Compound	Symmetry	System	Functional	Remark	Result
LiAg3Se2	P-3m1, trigonal	-	r2SCAN+D4	-	formation energy from the elements -0.39 eV/atom
Na2NiCoO4	P2/m	-	r2SCAN	the magnetic order is undecided	maximum atomic magnetic moment μ_max 0.95 μ_B; magnetization 0.15 T; E(lowest non-FM order) − E(FM) 1 meV per magnetic atom
Fe9Ga7(001)	Cmmm, orthorhombic	-	r2SCAN	-	E_surf 1.63 J/m²
Ti6Cr6Ge3SiSb2	P-6, hexagonal	double counting: fixed, bands: pbesol, kelvin: 600	PBEsol+DMFT at 600 K with a fixed double counting	-	percentage of magnetic-ion-derived states at the poorer edge of the DMFT gap Eg, reported as 0 if Eg is zero or set by a wide band 0.00 %
Sr2YSnN3	C2/m, monoclinic	-	r2SCAN	-	D_calc 5.30 g/cm³; decomposition energy ΔEd (compound minus competing phases) 57 meV/atom; cohesive energy (E_coh) 4.63 eV/atom
Ti4Mo2Fe7(01-12)	R-3m, rhombohedral	-	r2SCAN	-	E_surf 2.52 J/m²
CaAs2O6	P-31m, trigonal	-	r2SCAN+rVV10	-	shear modulus μ 75 GPa; elastic modulus (E) 190 GPa
FeRhAl2(100)	I4/mmm, tetragonal	-	r2SCAN	-	E_surf 2.04 J/m²